| formula | symmetry | system | theory | remark | result |
|---|---|---|---|---|---|
| manganese substituting for copper at the (211) twin boundary in θ-CuAl2 | - | substitutional at a Cu site 0.5 Å from the GB plane, one solute per 0.74 nm² | r²SCAN | not checked against measurements | E_seg relative to a substitutional site in bulk CuAl2 (negative if bound) 0.06 eV |
| isolated neutral H–Ta atom pair | - | lowest-lying state found, measured from the free-atom dissociation limit | scalar-relativistic PBE0 | not checked against measurements | V(r = 0.3 Å) 492.3 eV; V(r = 0.35 Å) 337.2 eV; V(r = 0.4 Å) 239.3 eV |
| Sn-doped In2O3 (Ia-3, 6.25% of In sites substituted, 1.9×10²¹ cm⁻³) | - | uncharged dopants in a regular array, each next to 6 oxygen atoms, r2SCAN lattice as before doping, point symmetry -3 at the dopant, SOC ignored | LAK on r²SCAN geometries | the same calculation in HSE06 missed its lab check; another form is close in energy, and other methods may prefer it | EF − EV 3.517 eV; increase in the optical gap ΔEg,opt 1.628 eV; electron optical mass 0.462 m₀; unscreened plasma frequency 2.39 eV |
| amorphous SiO2 with 4.1 OH per nm² | - | tricarbonyl(2,3-dimethylbutadiene)ruthenium adsorbed on a full inhibitor layer of acetic acid (bound by AcOH + OH* → C2H3O2* + H2O; 3.4 per nm²), 1.45 nm² cell | r²SCAN+rVV10 | one patch of a glass that a learned potential made; the slab has a lower form | nearest-neighbour distance from the molecule's O to inhibitor C 2.85 Å; precursor Ru height above the top non-hydrogen atom of the undisturbed layer 0.2 Å; q_Bader of the adsorbed molecule -0.01 e |
| H-covered Si(001)-2×1 | - | band of the bend of SiH bonded to three Si (4 modes per cell) at the reacting site before the step BH3(g) + H* → BH2* + H2(g) (at a surface Si atom), 2.4 nm² cell | GGA-PBEsol | not checked against measurements | out-of-plane IR intensity per cell 0.3 km/mol |
| the gas-phase ion-pair formation e⁻ + C2Cl4 → CCl2CCl⁺ + Cl⁻ + e⁻ | - | parent molecule: tetrachloroethylene | B2GP-PLYP-D3(BJ)//ωB97X-D3(BJ) | not checked against measurements | thermochemical reaction threshold ΔE(0 K) 8.99 eV |
| monoclinic ZrO2 | P21/c | interstitial H next to interstitial H, charge -1, spin 1/2, about C1 symmetry, nucleus: H with 2 Zr at 1.92 to 2.07 Å and 2 O at 2.17 Å, part of the defect, 3.63 Å from the atom with the most spin | HSE | this charge is never the stable one | ¹H isotropic hyperfine coupling constant -1.03 MHz; T(¹H) (A∥ = A_iso + 2T) 1.03 MHz; ∫(ρ↑ − ρ↓) dV over the atom's Voronoi cell 0.002 electrons |
| gas-phase dissociation HfF4(PMe3) → HfF3(PMe3) + F | - | - | B2GP-PLYP-D3(BJ)//ωB97X-D3(BJ) | not checked against measurements | dissociation energy at 0 K 6.99 eV |
| gas-phase formation of TaHF4 and SiHCl2F from TaF5 and SiH2Cl2 via ligand exchange | - | - | CCSD(T)//ωB97X-D3(BJ) | not checked against measurements | ΔHr(T = 298 K) 26.5 kJ/mol |
| zinc-blende ZnSe | - | Be replacing Zn (Be_Zn), zero net charge | r²SCAN | a lower structure may have been missed; this charge state may not be the stable one | isotropic on-site force constant of Be 6.0 eV/Å² |
| bilayer of WSSe (S-W-Se from the bottom) on MoSSe (Se-Mo-S from the bottom) in AbA AbA stacking | - | site order bottom to top, uppercase = anion, coherently strained layers | DFT-LDA | not checked against measurements | total energy referenced to the AbA BcB-stacked structure 72.93 meV per unit cell; interlayer distance between facing atomic planes 3.642 Å; potential step (top vacuum minus bottom vacuum) -2.6 mV |
| gas-phase dissociative ionization e⁻ + SiCpMe2 → SiMe2⁺ + Cp + 2 e⁻ | - | - | PBE0-D3(BJ)//ωB97X-D3(BJ) | not checked against measurements | thermochemical reaction threshold ΔE(0 K) 9.72 eV |